DFT results

With r²SCAN, we obtain for Ce2ON2 (space group P-3m1) a crystallographic density Dx of 7.36 g cm⁻³, an E_hull (compound itself excluded from the hull) of 8 meV per atom and a cohesive energy of 6.30 eV/atom. Calculations on Ca2MnAs2 (space group Cmc21, No. 36) with r²SCAN yield a crystallographic density Dx of 3.88 g cm⁻³, an E_hull (compound itself excluded from the hull) of -25 meV per atom and a cohesive energy of 3.80 eV/atom. Calculations on tellurium dioxide (TeO2) (space group P212121, No. 19) with r2SCAN+D4 yield a calculated electronic band gap of 3.50 eV. Experiment gives TeO2 (amorphous) an optical gap of 3.37 eV. Calculations on MoO3 (space group Cm) with r2SCAN+D4 yield an electron DOS mass of 2.58 m₀, a minimum interband spacing to the next-higher band over near-edge electron states of 1.71 eV, a minimum directional electron effective mass of 0.54 m₀, an energy of the next band above the CBM at the same k-point, relative to the CBM of 1.88 eV, a hole density-of-states effective mass of 5.00 m₀ and a smallest energy separation to the next band among states near the valence band maximum of 0.76 eV. Calculations on LiUO2(BO3) (space group P-1) with r2SCAN+rVV10 yield a lowest optical phonon frequency of 78 cm-1, a highest phonon frequency at Γ with the non-analytical term correction of 1484 cm-1, a summed width of the hyperbolic frequency windows of 623 cm-1 and a lowest polar transverse optical phonon frequency ωTO of 219 cm-1. Calculations on SrNdON (space group P4/mmm, No. 123) (temperature: 600, doping: 20) with a relaxation time of 10 fs in r2SCAN with spin-orbit coupling yield a peak thermoelectric power factor (PF) for electrons at 600 K with a constant relaxation time of 10 fs of 23.4 μW/(cm K²) and a peak thermoelectric power factor (PF) for holes at 600 K with a constant relaxation time of 10 fs of 36.7 μW/(cm K²). With PBE, we obtain for ZrNbSb (space group P4/nmm, No. 129) a formation energy from the elements of -0.51 eV/atom. Calculations on KCuSe (space group P63/mmc, No. 194) with r2SCAN+rVV10 yield a calculated Eg^dir of 0.64 eV. Calculations on Ag3TeI (space group Pmmn) with r2SCAN+rVV10, averaged at 300 K yield a mean hole effective mass mh* of 0.54 m₀. Calculations on Bi2Si3O6(BO3)2 (space group I213, No. 199) with r²SCAN yield a net magnetic moment μ of 0.00 μ_B/atom. Calculations on Li6Au7Al16 (space group Fm-3m, No. 225) with PBEsol yield a cell volume per atom of 16.9 Å³ per atom. Calculations on Hf5Si3 (space group P63/mcm) with r2SCAN, from the Fermi surface yield an average plasma frequency of 3.00 eV. With r2SCAN+rVV10, we obtain for Li2PdPt (space group Pnma) a net magnetic moment μ of 0.00 μ_B/atom. With r²SCAN, we obtain for YScSi2H2 (space group Amm2, No. 38) a crystallographic density Dx of 3.85 g cm⁻³, an E_hull (compound itself excluded from the hull) of 30 meV per atom, a cohesive energy of 4.39 eV/atom and an electronic density of states at the Fermi level N(EF) of 0.15 per eV per atom. With PBEsol, we obtain for Li2Zn3Mo4N8 (space group R-3m, No. 166) a calculated electronic band gap of 0.31 eV. Calculations on KGaSe2 (space group I4/mcm, No. 140) with r2SCAN+rVV10 yield a wavenumber of the lowest optical phonon at the Γ point of 84 cm-1 and a highest phonon frequency at Γ with the non-analytical term correction of 279 cm-1. Calculations on GeF3 (space group P21/c) with r²SCAN yield a G-modulus of 10 GPa and a Young's modulus of 26 GPa. Calculations on BaPd2P4 (space group I4/mmm) with PBEsol yield an ω_log of 15.9 meV and a λ⟨ω²⟩ of 235 meV². With r²SCAN, we obtain for Ac2GaRhO6 (space group R-3) a formation energy from the elements of -2.66 eV/atom. Calculations on Sr3YCu3O8 (space group I4mm, No. 107) with r²SCAN yield a crystallographic density Dx of 5.72 g cm⁻³, an E_hull (compound itself excluded from the hull) of 58 meV per atom, a cohesive energy of 5.10 eV/atom and an electronic density of states at the Fermi level N(EF) of 0.19 per eV per atom. With r2SCAN+rVV10, we obtain for MnVTe2 (space group P-3m1, No. 164) a maximum local magnetic moment of 4.37 μ_B, a magnetisation μ0M of 0.00 T and an energy of the lowest non-ferromagnetic order relative to the ferromagnetic state of -111 meV per magnetic atom. As measured, Mn0.5V0.5Te (alloy, NiAs type, P63/mmc) has an ordered moment of 4.8 μB (for Mn, saturation moment per Mn ion, neutron diffraction). With HSE06, we obtain for bismuth(III) oxide (Bi2O3) (space group P-421c, No. 114) a calculated electronic band gap of 2.54 eV. Experimentally, Bi2O3 (P-421c) has a band gap of 2.58 eV (β, indirect). With r2SCAN+rVV10, we obtain for RbKCeTeO6 (space group F-43m, No. 216) a formation energy from the elements of -2.29 eV/atom. Calculations on Zn4P2Se (space group I-4m2, No. 119) (gap: HSE06, wavelength: 589, thickness: 500) with r2SCAN with independent particles and HSE06's gap, where absorption reaches 1 per μm yield an optical absorption edge taken at α = 1 μm⁻¹ of 1.39 eV.